Computed values

Sr<sub>3</sub>Zn<sub>3</sub>Cd<sub>2</sub>InGa<sub>6</sub> (C2, no. 5) by r²SCAN (remark: doubtful) -> energy of mixing from SrZnInGa2 and SrZnCdGa2 in the Imm2 structure -1.245 meV/atom